First-principles data

## SrHfP2 (R3m)
r2SCAN meta-GGA results
volume per atom: 23.0 Å3/atom